First-principles data

| formula | space group | case | theory | remark | result |
|---|---|---|---|---|---|
| tetragonal ordered W₀.₅Mo₀.₅Al | P4mm | - | DFT-PBEsol | without LO-TO splitting | highest phonon wavenumber at q = 0 (without LO–TO splitting) 363 cm-1 |
| Sc4IrCu2In | C2/m | - | vdW-DF2 | - | N(E) within ~0.4 eV of EF 0.698 states/eV per atom |
| cubic radium scandium platinum oxide Ra₂ScPtO₆ | Fm-3m | neutral O vacancy, supercell of 40 atoms | DFT (r2SCAN) | - | N(E) within ~0.4 eV of EF 0.521 states/eV per atom |
| rhombohedral intermetallic Pt₃Ag₄ | R3 | neutral Pt-on-Ag antisite defect (site 1 of 2), supercell of 28 atoms | DFT (r2SCAN) | - | N(E) within ~0.4 eV of EF 0.630 states/eV per atom |
| trigonal intermetallic CoNi₃Cu₂ | P3m1 | (11-20) facet, film 3.7 angstroms in thickness | HISS | doubtful: it includes the strain energy of another functional's geometry | surface energy σ 1.39 J m⁻² |
| orthorhombic intermetallic Ag₃GaAl₂ | Pmmn | neutral Ag vacancy (site 1 of 2), 24-atom cell, μi = μi(pure element) | PET-OMat-S (machine-learned potential) | - | defect formation enthalpy ΔHf 0.61 eV |
| trigonal intermetallic Sc₃Rh₂PdGa₃ | P31m | neutral Sc-on-Rh antisite defect, supercell of 27 atoms | vdW-DF3-opt2 | - | N(E) within ~0.4 eV of EF 0.654 states/eV per atom |
| cubic intermetallic Ta₃Ru | Pm-3n | neutral N at an interstitial site, Ta-rich environment, 32 atoms per supercell | DFT-PBEsol | - | defect formation enthalpy ΔHf 0.00 eV |
| orthorhombic thallium lead bromide TlPbBr₃ | Cmcm | Se-for-Br substitution (2-fold site), 1 in every 18 substituted | DFT (r2SCAN) | - | energy of substitution 2.27 eV |
| monoclinic intermetallic YAu₃Ga₂ | C2/m | - | DFT-PBEsol | - | atomic volume 18.4 Å³/atom |
| monoclinic lead zinc sulfide Pb₃Zn₂S₅ | C2/m | (0 1 0) facet, film 6.1 angstroms in thickness | rev-vdW-DF2 | - | CBM depth below vacuum 4.30 eV |
| trigonal hafnium platinum telluride HfPtTe₄ | P-3m1 | neutral Pt vacancy, supercell of 24 atoms | r2SCAN+rVV10 | - | N(E) within ~0.4 eV of EF 0.319 states/eV per atom |
| L12 AuCu₃ | - | Al-for-Cu substitution, 1 in every 24 substituted | MS-B86bl | doubtful | N(E) within ~0.4 eV of EF 0.304 states/eV per atom |
| tetragonal intermetallic HfTa₅Mo₄ | P4/mmm | (1 0 1) facet, film 12.6 angstroms in thickness | DFT-PBEsol | - | surface energy σ 3.11 J m⁻² |
| monoclinic intermetallic PtAuAl₂ | P2₁/c | - | AM05 | doubtful: it includes the strain energy of another functional's geometry | enthalpy of formation -0.64 eV atom⁻¹ |
| hexagonal Zr₃C₂S | P6₃/mmc | neutral S-on-C antisite defect, supercell of 48 atoms | hybrid DFT (HSE06) | - | N(E) within ~0.4 eV of EF 0.253 states/eV per atom |